According to HSE06@PBE, Ca4PAsI2 in C2/m has a calculated energy gap of 2.40 eV.

At the DFT (PBEsol) level, Cu$_{3}$In$_{2}$AlO$_{6}$ in C2/m, monoclinic shows a bulk modulus B of 146 GPa.